DFT-PBEsol run on KRhTe2 [P-3m1], (10-10) surface, 10.6 Å film finished: CBM depth below vacuum = 3.8 eV
DFT-r2SCAN run on CuTeSe(001) [#198], 9.4 Å thick film finished: theoretical band gap Eg = 0.0 eV [lab value: bulk CuTeSe (phase not stated): band gap 0 eV (a metal, no gap)]
DFT-r2SCAN run on BaCa2Mg2In2 [R-3m], (11-20) surface, 12.7 Å film finished: electronic density of states near the Fermi level (within about 0.2 eV) = 0.710 states/eV per atom
vdW-DF-cx run on Ag2Sn [#139] (remark: doubtful) finished: mean carrier speed at the Fermi energy = 9.669 10⁵ m/s
PBEsol+DMFT run on MnFe3(0001) [#194], 7.8 Å thick film finished: highest long-lived on-site d-electron moment in the paramagnetic (PM) phase = 3.832 μB, largest equal-time local magnetic moment of any d shell = 3.925 μB
DFT-r2SCAN run on NiGeO3(11-20) [#148], 7.4 Å thick film finished: net magnetic moment μ = 0.4 μB per atom
optPBE-vdW run on Y2Ir3Si5 [C2/c], In substituting for Si (site 3 of 3), 1 in 20 finished: electronic density of states near the Fermi level (within about 0.4 eV) = 0.355 states/eV per atom
DFT-HSE06 run on SrCoSeO6 [#149], neutral interstitial Sr, 27 atoms per supercell (remark: doubtful: the run may have ended in a false, metastable or unconverged electronic or spin state) finished: total magnetization of the cell = 1 μB, largest atomic spin magnetic moment = 0.663 μB
DFT-HSE06 run on HfPtPd2 [#63], neutral Pt antisite on the Hf site, 32 atoms per supercell finished: electronic density of states near the Fermi level (within about 0.4 eV) = 0.275 states/eV per atom
RPA@r2SCAN run on A15 W3Si [#223] finished: formation energy from the elements = 0.0 eV/atom
DFT-r2SCAN run on Hg2SnSiAs4(100) [#82], 6.0 Å thick film finished: E_vac − E_VBM = 5.2 eV
PET-OMat-S (machine-learned potential) run on Cu3AsS4 [#215], Ti-for-Cu substitution, 1 out of 12 finished: substitution energy E_sub = -2.2 eV
HSEsol+SOC run on NbPt3Al2(110) [#123], 8.0 Å thick film finished: electronic density of states near the Fermi level (within about 0.2 eV) = 0.457 states/eV per atom
SevenNet-l3i5 (machine-learned potential) run on Hg3S2F2 [#199], neutral Hg vacancy defect, 28-atom simulation cell, with respect to the elemental phases (remark: doubtful: the cell, or its vacuum, may be too small for this result) finished: defect formation enthalpy ΔHf = 1.2 eV
DFT-r2SCAN run on MgIn8(001) [#139], 7.3 Å thick film finished: vacuum work function = 4.1 eV
mBEEF run on BeZn4S5 [I-4m2], (100) surface, 5.6 Å film finished: CBM depth below vacuum = 3.7 eV